When Pr₂Mn₂O₃Se₂ (space group I4/mmm) is calculated with r²SCAN, the rms displacement of Pr along c at 298 K is 0.091 angstrom, the rms displacement of Pr perpendicular to c at 298 K is 0.072 angstrom, the rms displacement of Mn along c at 298 K is 0.173 angstrom, the rms displacement of Mn perpendicular to c at 298 K is 0.093 angstrom, the rms displacement of O along c at 298 K is 0.159 angstrom and the rms displacement of O perpendicular to c at 298 K is 0.076 angstrom. We ran HSE06 on p-type carriers in half-Heusler HoNiSb and found that its (S²σ/τ)_max at T = 300 K is 9.0 ×10¹⁰ W/(m K² s), its (S²σ/τ)_max at T = 600 K is 23 ×10¹⁰ W/(m K² s) and its (S²σ/τ)_max at T = 900 K is 41 ×10¹⁰ W/(m K² s). When LaCuSe2 (space group P21/c) is calculated with HSE06 with spin–orbit coupling, the σ/τ (undoped, 900 K) is 0.00013 ×10¹⁸ per Ω m s. We ran r²SCAN and HSE06 on CsGd(CO3)2 (space group P-1) and found that its high-frequency dielectric constant is 2.76, its lattice contribution to the static dielectric constant is 5.04, its optical index n is 1.66, its birefringence Δn is 0.073, its R (below E_g) is 0.062 and its α_el is 12.6 Å³ per formula unit. When MgInF₅ (space group C2/c) (evaluated at temperature T = 300 K) is calculated with r²SCAN, the 50% quantile of the κ_L-weighted phonon frequency distribution for a 100 nm grain size is 77 cm-1 and the 90% quantile of the κ_L-weighted phonon frequency distribution for a 100 nm grain size is 297 cm-1. When p-type carriers in lithium uranate (space group Pnma) is calculated with r²SCAN with spin–orbit coupling, the Seebeck coefficient (1e+18 cm⁻³ doping, 600 K) is 786 uV/K, the Seebeck coefficient (1e+19 cm⁻³ doping, 600 K) is 588 uV/K, the Seebeck coefficient (1e+20 cm⁻³ doping, 600 K) is 389 uV/K and the Seebeck coefficient (1e+21 cm⁻³ doping, 600 K) is 190 uV/K. When Mg₂CdTeSe₂ (space group Cmc2₁) is calculated with r²SCAN+rVV10 and r²SCAN, the frequency of the strongest IR mode is 277 cm-1, the intensity of the strongest IR band is 316 km/mol, the IR intensity summed over all modes is 1427 km/mol and the ω_LO,max is 318 cm-1. When MgHgS2 (space group Pmc21) (at 300 K) is calculated with r²SCAN, the lattice thermal conductivity (k_L) is 1.7 W/m-K, the κ_lat without phonon-isotope scattering is 1.7 W/m-K, the κ_ph with boundary scattering for 100 nm grains is 1.3 W/m-K, the lattice component of thermal diffusivity is 1.1 mm²/s, the C_V is 1.55 MJ/(m³ K) and the specific-heat-weighted anharmonic phonon linewidth in percent of frequency is 3.6. When electron transport in RhSnTe (space group P2₁/c) is calculated with HSE06 with spin–orbit coupling, the Seebeck coefficient (1e+18 cm⁻³ doping, 900 K) is 1 uV/K, the Seebeck coefficient (1e+19 cm⁻³ doping, 900 K) is -286 uV/K, the Seebeck coefficient (1e+20 cm⁻³ doping, 900 K) is -311 uV/K and the Seebeck coefficient (1e+21 cm⁻³ doping, 900 K) is -137 uV/K. We ran r²SCAN+U+rVV10 on Cs₃V₂Cl₉ (space group P6₃/mmc) (remark: without LO-TO splitting) and found that its highest-frequency Γ mode without LO–TO splitting is 364 cm-1. When barium selenite (space group P2₁/m) (evaluated at temperature T = 300 K) is calculated with r²SCAN, the κ_L ∥ a (within one 100 nm grain) is 1.8 W/m-K, the lattice thermal conductivity along the b axis within a single 100 nm grain is 1.6 W/m-K and the κ_L ∥ c (within one 100 nm grain) is 1.3 W/m-K. We ran r²SCAN on Pt₅PbSi (space group P4/mmm) and found that its superconducting critical temperature T_c at μ* = 0.10 is 0.00 K and its superconducting critical temperature T_c at μ* = 0.16 is 0.00 K. We ran r²SCAN and HSE06 on CuZn₂WO₆ (space group P1) and found that its highest thickness-shear piezoelectric coupling K² is 8.5 %, its maximum e_31,f is 2.44 C/m2 and its maximum piezoelectric energy-harvesting figure of merit (FOM) is 27.8 GPa. When K₂LiBO₃ (space group C2) is calculated with r²SCAN, the calculated smallest direct band-gap energy E_g,dir is 4.49 eV. We ran r²SCAN+rVV10 on RbSn₂Cl₅ (space group I4/mcm) and found that its calculated energy gap is 3.20 eV. When BaCo₂Ge₂ (space group I4/mmm) is calculated with r²SCAN, the rms displacement of Ba along c at 298 K is 0.096 angstrom, the rms displacement of Ba perpendicular to c at 298 K is 0.095 angstrom, the rms displacement of Co along c at 298 K is 0.097 angstrom, the rms displacement of Co perpendicular to c at 298 K is 0.086 angstrom, the rms displacement of Ge along c at 298 K is 0.103 angstrom and the rms displacement of Ge perpendicular to c at 298 K is 0.084 angstrom.